Computed values

Q: What does PBEsol on rescaled r²SCAN geometries give for a freestanding (111) thin film (t = 0.48 nm) of Au (Fm-3m) (2-atomic-layer-thick film) (remark: not checked against measurements)?
A: The formation energy per atom relative to the parent bulk crystal at 0 K is 0.440 eV per atom and the surface excess energy based on nominal area at 0 K is 0.98 J m⁻².

Task: estimate the PBEsol on rescaled r²SCAN geometries result for a freestanding (100) thin film (t = 2.31 nm) of Ir (Fm-3m) (12-atomic-layer-thick film) (remark: not checked against measurements).
Answer: formation energy per atom relative to the parent bulk crystal at 0 K 0.252 eV per atom and surface excess energy based on nominal area at 0 K 3.29 J m⁻²

Q: What does r2SCAN give for a free-standing 0.77 nm thick (111) film of RhAl (Pm-3m) (9 atomic layers, both faces Al-terminated) (remark: not checked against measurements)?
A: The energy per atom relative to the bulk crystal at 0 K (excess atoms referenced to Al metal) is 0.347 eV per atom and the E_excess/A_nominal at 0 K (surplus atoms vs. metallic Al) is 1.63 J m⁻².

Q: What does r2SCAN give for a freestanding [100]-oriented nanowire, 0.95 nm in diameter, of RuAl (Pm-3m) (16 atoms/cell, cell formula Al8Ru8) (remark: not checked against measurements; magnetic here, unlike the bulk, perhaps spuriously)?
A: The formation energy per atom relative to the parent bulk crystal at 0 K is 0.960 eV per atom and the surface excess energy based on nominal area at 0 K is 2.76 J m⁻².

Q: What does RPBE on rescaled r²SCAN geometries give for a freestanding [001]-oriented nanowire, 0.55 nm in diameter, of TiSi (Pnma) (8 atoms/cell, cell formula Ti4Si4) (remark: not checked against measurements)?
A: The formation energy per atom relative to the parent bulk crystal at 0 K is 1.179 eV per atom and the surface excess energy based on nominal area at 0 K is 1.72 J m⁻².

Q: What does r2SCAN give for a freestanding (0001) thin film (t = 0.63 nm) of VSi2 (P6222) (3-atomic-layer-thick film) (remark: not checked against measurements; magnetic here, unlike the bulk, perhaps spuriously)?
A: The formation energy per atom relative to the parent bulk crystal at 0 K is 0.513 eV per atom and the surface excess energy based on nominal area at 0 K is 2.08 J m⁻².

Q: What does PBEsol on rescaled r²SCAN geometries give for a free-standing 1.03 nm diameter [110] nanowire of Ag (Fm-3m) (14 atoms per repeat) (remark: not checked against measurements)?
A: The formation energy per atom relative to the parent bulk crystal at 0 K is 0.469 eV per atom and the surface excess energy based on nominal area at 0 K is 1.15 J m⁻².

Q: What does r2SCAN give for a freestanding (010) thin film (t = 3 nm) of NiSi (Pnma) (18-atomic-layer-thick film) (remark: not checked against measurements)?
A: The formation energy per atom relative to the parent bulk crystal at 0 K is 0.099 eV per atom and the surface excess energy based on nominal area at 0 K is 2.01 J m⁻².

Task: estimate the RPBE on rescaled r²SCAN geometries result for a free-standing 0.65 nm diameter [100] nanowire of Nb (Im-3m) (6 atoms per repeat) (remark: not checked against measurements).
Answer: formation energy per atom relative to the parent bulk crystal at 0 K 1.413 eV per atom and surface excess energy based on nominal area at 0 K 1.98 J m⁻²

Q: What does PBEsol on rescaled r²SCAN geometries give for a freestanding (111) thin film (t = 0.46 nm) of TiAl (P4/mmm) (2-atomic-layer film, indexed in the four-atom cell setting) (remark: not checked against measurements)?
A: The formation energy per atom relative to the parent bulk crystal at 0 K is 0.819 eV per atom and the surface excess energy based on nominal area at 0 K is 1.91 J m⁻².

Q: What does PBEsol on rescaled r²SCAN geometries give for a freestanding (111) thin film (t = 1.76 nm) of Rh (Fm-3m) (8-atomic-layer-thick film) (remark: not checked against measurements; the relaxation wasn't fully converged)?
A: The formation energy per atom relative to the parent bulk crystal at 0 K is 0.232 eV per atom and the surface excess energy based on nominal area at 0 K is 2.41 J m⁻².

Q: What does PBEsol on rescaled r²SCAN geometries give for a freestanding [2-1-10]-oriented nanowire, 0.62 nm in diameter, of Ru (P63/mmc) (6 atoms/cell) (remark: not checked against measurements)?
A: The formation energy per atom relative to the parent bulk crystal at 0 K is 1.916 eV per atom and the surface excess energy based on nominal area at 0 K is 3.54 J m⁻².

Task: estimate the RPBE on rescaled r²SCAN geometries result for a freestanding (100) thin film (t = 1.17 nm) of NbP (I41md) (7-atomic-layer-thick film) (remark: not checked against measurements).
Answer: formation energy per atom relative to the parent bulk crystal at 0 K 0.421 eV per atom and surface excess energy based on nominal area at 0 K 2.43 J m⁻²

Q: What does RPBE on rescaled r²SCAN geometries give for a free-standing 1.55 nm thick (111) film of NiSi2 (Fm-3m) (15 atomic layers, both faces Si-terminated and cut 0.78 Å above the next Ni layer) (remark: not checked against measurements)?
A: The formation energy per atom relative to the parent bulk crystal at 0 K is 0.097 eV per atom and the surface excess energy based on nominal area at 0 K is 0.90 J m⁻².

Q: What does r2SCAN give for a freestanding (100) thin film (t = 0.63 nm) of W (Im-3m) (4-atomic-layer-thick film) (remark: not checked against measurements; magnetic here, unlike the bulk, perhaps spuriously)?
A: The formation energy per atom relative to the parent bulk crystal at 0 K is 1.346 eV per atom and the surface excess energy based on nominal area at 0 K is 4.28 J m⁻².

Task: estimate the PBEsol on rescaled r²SCAN geometries result for a freestanding (111) thin film (t = 0.83 nm) of Cu (Fm-3m) (4-atomic-layer-thick film) (remark: not checked against measurements).
Answer: formation energy per atom relative to the parent bulk crystal at 0 K 0.276 eV per atom and surface excess energy based on nominal area at 0 K 1.61 J m⁻²

Task: estimate the r2SCAN result for a free-standing 0.42 nm thick (110) film of IrAl (Pm-3m) (2 atomic layers) (remark: not checked against measurements).
Answer: formation energy per atom relative to the parent bulk crystal at 0 K 0.943 eV per atom and surface excess energy based on nominal area at 0 K 2.38 J m⁻²

Task: estimate the PBEsol on rescaled r²SCAN geometries result for a freestanding (0001) thin film (t = 0.88 nm) of NbSi2 (P6222) (4-atomic-layer-thick film) (remark: not checked against measurements).
Answer: formation energy per atom relative to the parent bulk crystal at 0 K 0.513 eV per atom and surface excess energy based on nominal area at 0 K 2.48 J m⁻²

Q: What does PBEsol on rescaled r²SCAN geometries give for a free-standing 0.72 nm thick (010) film of PtSi (Pnma) (4 atomic layers) (remark: not checked against measurements)?
A: The formation energy per atom relative to the parent bulk crystal at 0 K is 0.441 eV per atom and the surface excess energy based on nominal area at 0 K is 1.71 J m⁻².

Q: What does RPBE on rescaled r²SCAN geometries give for a freestanding (110) thin film (t = 1.84 nm) of CuAl2 (I4/mcm) (17 atomic planes, both surfaces truncated at the Al plane 1.35 Å above the next Al plane) (remark: not checked against measurements)?
A: The energy per atom relative to the bulk crystal at 0 K (excess atoms referenced to Al metal) is 0.099 eV per atom and the E_excess/A_nominal at 0 K (surplus atoms vs. metallic Al) is 0.98 J m⁻².

Q: What does PBEsol give for a freestanding [110]-oriented nanowire, 1.72 nm in diameter, of Pt (Fm-3m) (43 atoms/cell) (remark: not checked against measurements)?
A: The formation energy per atom relative to the parent bulk crystal at 0 K is 0.453 eV per atom and the surface excess energy based on nominal area at 0 K is 2.08 J m⁻².

Q: What does r2SCAN give for a free-standing 0.56 nm diameter [100] nanowire of NiAl (Pm-3m) (6 atoms per repeat, as Al3Ni3) (remark: not checked against measurements; magnetic here, unlike the bulk, perhaps spuriously)?
A: The formation energy per atom relative to the parent bulk crystal at 0 K is 1.262 eV per atom and the surface excess energy based on nominal area at 0 K is 2.41 J m⁻².

Q: What does RPBE on rescaled r²SCAN geometries give for a freestanding (111) thin film (t = 2.3 nm) of Al (Fm-3m) (10-atomic-layer-thick film) (remark: not checked against measurements)?
A: The formation energy per atom relative to the parent bulk crystal at 0 K is 0.066 eV per atom and the surface excess energy based on nominal area at 0 K is 0.74 J m⁻².

Task: estimate the r2SCAN result for a freestanding [2-1-10]-oriented nanowire, 0.6 nm in diameter, of WC (P-6m2) (8 atoms/cell, cell formula W4C4) (remark: not checked against measurements).
Answer: formation energy per atom relative to the parent bulk crystal at 0 K 1.735 eV per atom and surface excess energy based on nominal area at 0 K 4.02 J m⁻²

Task: estimate the RPBE on rescaled r²SCAN geometries result for a freestanding [110]-oriented nanowire, 1.26 nm in diameter, of MoSi2 (I4/mmm) (42 atoms/cell, cell formula Mo14Si28) (remark: not checked against measurements).
Answer: formation energy per atom relative to the parent bulk crystal at 0 K 0.576 eV per atom and surface excess energy based on nominal area at 0 K 2.13 J m⁻²

Q: What does RPBE on rescaled r²SCAN geometries give for a freestanding (001) thin film (t = 2.34 nm) of TiSi2 (Fddd) (a < b < c, 11 atomic layers thick) (remark: not checked against measurements)?
A: The formation energy per atom relative to the parent bulk crystal at 0 K is 0.133 eV per atom and the surface excess energy based on nominal area at 0 K is 1.75 J m⁻².

Task: estimate the PBEsol on rescaled r²SCAN geometries result for a freestanding (10-10) thin film (t = 1.9 nm) of Os (P63/mmc) (16-atomic-layer slab, Os-terminated on both sides with an unrelaxed first interlayer spacing of 0.79 Å) (remark: not checked against measurements).
Answer: formation energy per atom relative to the parent bulk crystal at 0 K 0.353 eV per atom and surface excess energy based on nominal area at 0 K 3.85 J m⁻²

Q: What does RPBE on rescaled r²SCAN geometries give for a freestanding [100]-oriented nanowire, 1.64 nm in diameter, of TaAs (I41md) (42 atoms/cell, cell formula Ta21As21) (remark: not checked against measurements; partly reconstructed from the ideal cut)?
A: The formation energy per atom relative to the parent bulk crystal at 0 K is 0.464 eV per atom and the surface excess energy based on nominal area at 0 K is 1.72 J m⁻².

Task: estimate the RPBE on rescaled PBEsol geometries result for a freestanding (100) thin film (t = 0.71 nm) of CoAl (Pm-3m) (5-layer slab, Al-terminated on both sides) (remark: not checked against measurements).
Answer: energy per atom relative to the bulk crystal at 0 K (excess atoms referenced to Al metal) 0.249 eV per atom and E_excess/A_nominal at 0 K (surplus atoms vs. metallic Al) 1.21 J m⁻²

Task: estimate the r2SCAN result for a free-standing 1.23 nm diameter [10-10] nanowire of TaN (P-6m2) (56 atoms per repeat, as Ta28N28) (remark: not checked against measurements; magnetic here, unlike the bulk, perhaps spuriously).
Answer: formation energy per atom relative to the parent bulk crystal at 0 K 0.759 eV per atom and surface excess energy based on nominal area at 0 K 3.46 J m⁻²

Q: What does PBEsol give for a freestanding (111) thin film (t = 1 nm) of Co (Fm-3m) (5-atomic-layer-thick film) (remark: not checked against measurements)?
A: The formation energy per atom relative to the parent bulk crystal at 0 K is 0.323 eV per atom and the surface excess energy based on nominal area at 0 K is 2.49 J m⁻².

Q: What does PBEsol on rescaled r²SCAN geometries give for a freestanding [111]-oriented nanowire, 0.59 nm in diameter, of CoSi (P213) (20 atoms/cell, cell formula Co10Si10) (remark: not checked against measurements)?
A: The formation energy per atom relative to the parent bulk crystal at 0 K is 1.315 eV per atom and the surface excess energy based on nominal area at 0 K is 2.97 J m⁻².